Q: What does DFT-r2SCAN give for vanadium diffusion by exchange with a vacancy in Ti2CN (#141) (ordered alloy, substitutional on the Ti site, paired with a Ti vacancy) (remark: this method missed its lab check)?
A: The Ea for diffusion at constant cv is 4.09 eV.

Q: What does harmonic transition-state theory on RPBE//rev-vdW-DF2 give for the reaction AlH(CH3)2* → Al(CH3)2* + H* on Al-terminated RuAl(100) precovered with 6.5 CH3 per nm² (1.07 nm² cell) (remark: the barrier may be too high, as the path starts above the reactants' lowest state; the layer rearranges into a higher form than its reference, and a lower one may exist)?
A: The common logarithm of the reaction probability per surface collision from the gas phase at 300 °C, layer blocking not included is -23.0.

Task: estimate the DD-r²SCAN result for a complex of a substitutional Mg impurity at the Si site and interstitial Na in α-quartz SiO2 (lowest-energy structure taken separately for each charge) (remark: not checked against measurements).
Answer: lowest eigenvalue of the elastic dipole tensor in charge state -1, with the Fermi level at the VBM (positive for lattice expansion) 2.8 eV, intermediate principal value of the elastic dipole tensor (positive = expansive) for charge state -1, Fermi level at the VBM 4.8 eV and highest principal component of the elastic dipole tensor, P_max (charge state -1, Fermi level at the valence band maximum, positive for expansion of the host) 14.2 eV

Q: What does DFT-r2SCAN give for a TaN(01-12) slab (#187) (WC-type structure, 16.3 Å slab cleaved between planes 0.42 Å apart into N- and Ta-terminated faces, reconstructed in a 2.94 × 11.69 Å cell, Ta-terminated face, N atom 0.81 Å below the outermost atom) (remark: r2SCAN probably overstates the clean faces' magnetism)?
A: The net Bader charge is -1.62 e, the minimum N-Ta distance is 2.173 Å and the local magnetic moment is 0.01 Bohr magnetons.

Task: estimate the DD-r²SCAN result for a complex of a substitutional Al impurity at the Zn site and an In vacancy defect in InGaZnO4 (#10) (ordered-cation cell, In site, coordination number 6 (O), d_avg = 2.19 Å, M = 2 μB (q = 0), M = 1 μB (q = -1)) (remark: one charge is never the lowest (negative U); the same atoms are lower as another defect; the spin is unsure; such values missed their lab check).
Answer: vertical emission energy for radiative electron capture at charge state 0 1.18 eV, E_opt (vertical), electron photoionization to the conduction band from charge -1 3.95 eV, vertical PL energy, valence band hole captured by the defect at q = -1 0.13 eV and vertical valence-band-to-defect transition energy, initial charge 0 2.91 eV

Q: What does DD-PBE0 give for O interstitial in amorphous In-Ga-Zn-O (In:Ga:Zn = 1:2:1) (site whose relaxed q = 0 state is a peroxy group, bonds in Å: first O to Ga 1.87 and Zn 2.22, second O to Zn 1.96 and In 2.15) (remark: a learned potential made the glass; not checked against measurements, and a related check on crystals missed; a single hole may be bound too weakly; one site in one model; includes a lasting rearrangement of the glass)?
A: The effective two-electron correlation energy (U_eff) is -0.66 eV.

Task: estimate the HSE06 on r²SCAN geometries result for a Ga atom (bonded to 5 O; 3.25 Å from the defect) at interstitial H (charge -1; as H on metal; nearest metals Ga at 1.7 Å, In at 2.1 Å, In at 2.1 Å, In at 2.9 Å and Ga at 3.2 Å) in a-In–Ga–Zn–O with cation ratio In:Ga:Zn = 3:2:1 (remark: such values missed their lab check; a learned potential made the glass; usually not the lowest form at this charge).
Answer: ⁷¹Ga quadrupole coupling C_Q (eQV_zz/h) 18.7 MHz

Task: estimate the DFT-HSE06 result for Pd on Ga's site in GaAl7N8 (Cm) (an ordered alloy) (remark: a charge may not be stable).
Answer: highest stable charge state 2 e

Q: What does DFT-r2SCAN give for an O atom (bonded to 4 Zn; 2.70 Å from the defect) at an O vacancy holding one H (charge -1; as H on metal; the missing O was bonded to 1 In and 3 Zn; nearest metals Zn at 1.8 Å, Zn at 2.0 Å, Zn at 2.2 Å, In at 2.7 Å and Zn at 3.0 Å) in amorphous In-Zn mixed oxide with a molar In-to-Zn ratio of 1:5 (remark: such values missed their lab check; a learned potential made the glass; it may ionize in a larger cell; metals trap two of the electrons, and in HSE06 such forms are almost never as stable as charge +1; includes a lasting rearrangement of the glass)?
A: The ¹⁷O NMR quadrupolar coupling parameter C_Q is 3.88 MHz and the EFG asymmetry parameter η is 0.20.

Q: What does r²SCAN+rVV10 give for adsorbed Re cluster of size n = 2 on Rh(111) (minimum-energy configuration found, non-reacted with the surface) (remark: this method missed its lab check; the slab's magnetism may be an artefact)?
A: The energy released per atom when isolated adatoms aggregate into the cluster (positive if exothermic) is 0.45 eV, the detachment energy of one atom to an isolated adatom is 0.91 eV, the per-atom energy with the bulk metal as zero is 2.31 eV and the per-atom atomization energy of the supported cluster, to free atoms and the bare surface is 5.65 eV.

Q: What does DFT-r2SCAN give for the substitutional-interstitial Ti-N pair (Ti on the Co site) in Co (#225) (supercell, N_sites = 108) (remark: not checked against measurements; r2SCAN overstates cobalt's moment; only an order of magnitude, with no vibrational entropy)?
A: The log₁₀ K_pair at 100 °C (dilute-limit equilibrium ratio of pair concentration to the product of isolated-solute concentrations, all per host atom) is 11.9 and the log₁₀ K_pair at 400 °C (dilute-limit equilibrium ratio of pair concentration to the product of isolated-solute concentrations, all per host atom) is 6.9.

Task: estimate the LAK on r²SCAN geometries result for an O atom (bonded to 3 Ga at 1.82 to 2.03 Å) in a-In–Ga–Zn–O with cation ratio In:Ga:Zn = 1:4:1 (quenched sample no. 4, free of defects) (remark: such values missed their lab check; a learned potential made the glass).
Answer: ¹⁷O NMR quadrupolar coupling parameter C_Q -3.95 MHz